Computed values

rhombohedral Ca<sub>2</sub>Pd<sub>3</sub>Ge in R-3m by r2SCAN meta-GGA → modulus of rigidity (G) 36 GPa, Young's modulus of elasticity 96 GPa
trigonal Ga<sub>2</sub>V<sub>4</sub>O<sub>9</sub> in P-3c1 by r2SCAN meta-GGA → modulus of rigidity (G) 95 GPa, Young's modulus of elasticity 250 GPa
pyrochlore Lu2V2O7 in Fd-3m by r²SCAN+U+rVV10 → modulus of rigidity (G) 103 GPa, Young's modulus of elasticity 269 GPa
rock-salt HfN in Fm-3m by r²SCAN+rVV10 → modulus of rigidity (G) 169 GPa, Young's modulus of elasticity 425 GPa; vs measured: shear modulus = 202 GPa (cubic), Young's modulus = 420 GPa (ceramic, 298 K, 5% porosity)